Calculated properties

We ran r2SCAN+rVV10 on GaInSe3 [P3m1, no. 156] and found that its mean atomic volume is 25 Å³ per atom.
We ran DFT-r2SCAN on the (010) surface of Be2GeSiN4 [Pc] and found that its IP is 5.7 eV.
When Sr2TaVO6 [I4/m] is calculated with r2SCAN+U, the ΔE_f is -3.2 eV atom⁻¹.
We ran DFT-r2SCAN on Al12Ga8MgSr8Li9Si2N31 [P1, no. 1] and found that its mean atomic volume is 12 Å³ per atom.
When the (150) surface of TiGeSi [Cmcm] is calculated with DFT-r2SCAN, the E_surf is 1.3 J m-2.
We ran DFT-r2SCAN on WRu2Ir [Cmcm] and found that its bulk modulus K is 353 GPa.
We ran DFT-r2SCAN on Mg2BaN2 [P-3m1, no. 164] and found that its ΔE_f is -0.7 eV atom⁻¹.
We ran DFT-r2SCAN on the (010) surface of Mg6Rh5Au [Cmmm] and found that its E_surf is 1.6 J m-2.